Computed values

Crystal & Symmetry & System & Method & Volume [Å³/atom] \\
\hline
Sc$_{2}$MnGeO$_{6}$ & No. 146 & - & r2SCAN & 11.1 \\
AuGaSe$_{2}$ & No. 166 & - & rev-vdW-DF2 & 24.5 \\
Co7In & Fm-3m & at 5 GPa & MACE-MPA-0 (machine-learned potential) & 11.9 \\
MgHf$_{4}$TiNi$_{6}$ & No. 44 & -1% biaxial strain in the (001) plane & CHGNet 0.3.0 (machine-learned potential) & 15.3 \\
Ga7AlSe5S3 & P3m1 & at 3 GPa & r²SCAN+D3(BJ) & 21.7 \\
Hg2Zn2SeTe3 & P3m1 & - & PBEsol & 29.7 \\
KPH & No. 1 & -1.5% uniaxial strain along [100] & r2SCAN & 25.1 \\
CsVCl$_{6}$ & No. 166 & - & MS-B86bl & 37.9 \\